DFT results

crystal, space group, system, method, remark, result
Ag₃NO₃Se, R3c, "Sn-for-Se substitution (Sn(Se)), substituted fraction x = 1/4", SCAN+rVV10, doubtful: it includes the strain energy of another functional's geometry, substitution energy -0.16 eV
rubidium ruthenium fluoride RbRuF₆, -, "film, in (11-20) orientation,, ca. 8 Å thick, outermost fluorine exchanged for chlorine", HISS, -, ionization potential 9.35 eV